Calculations on ZrTiRu2N4 in Pmmm with DFT-r2SCAN yield a N(E) within ~0.2 eV of E_F of 0.521 states/eV per atom, a spin polarization near E_F of -46.74 % and a maximum site-projected spin moment of 0.398 μ_B.
With DSH, we obtain for zinc-blende gallium phosphide in F-43m a theoretical electronic band gap of 2.4 eV. Experiment gives GaP (F-43m) a band gap of 2.24 eV (sphalerite, 298 K).
With CHGNet 0.3.0+D3(BJ) (machine-learned potential), we obtain for Ca2 Cd1 O6 Se1 in R-3 a lowest zone-centre optic mode frequency (negative when imaginary) of 88.42 cm⁻¹.
With DFT-r2SCAN, we obtain for ordered AlAs0.2Sb0.8 in I-4m2 a formation enthalpy of -0.3 eV per atom.
With MACE-MPA-0 (machine-learned potential), we obtain for Ag1 As1 Hg1 O4 in I-4 a bulk modulus B of 31 GPa.
With SG4, we obtain for Ca1 K2 Rb2 Sb4 Sr3 in Fmm2 (remark: doubtful) a mean high-frequency relative permittivity of 6.376 and a long-wavelength index of refraction (isotropic average) of 2.525.
Calculations on chalcopyrite CuBS2 with PET-OMAD-S (machine-learned potential) yield a modulus of rigidity (Hill average) of 63.28 GPa, an E_Hill of 161.8 GPa, a c11 of 183.7 GPa, a c12 of 94.92 GPa, a c13 of 92.88 GPa and a c33 of 168.3 GPa.
Calculations on I1 Se2 in C2/m with rVV10 (remark: without LO-TO splitting) yield a highest phonon wavenumber at q = 0 (without LO–TO splitting) of 218 cm⁻¹.
Calculations on ScTiMn4 in F-43m with DFT (LDA) yield a magnetic moment per atom of 0.0 μB per atom.
Calculations on Cd2 Mg1 Sn1 in P4/mmm with DFT-HSE06 yield a lowest zone-centre optic mode frequency (negative when imaginary) of 59.17 cm⁻¹.
Calculations on Co1 Fe1 Si2 Sr1 in I-4m2 (ε_biax = +0.75% in the (001) plane) with WC yield a N(E) within ~0.2 eV of E_F of 0.579 states/eV per atom.
With GFN1-xTB (tight binding), we obtain for Al7 As5 Sb2 in I-4m2 a lowest zone-centre optic mode frequency (negative when imaginary) of -43.88 cm⁻¹.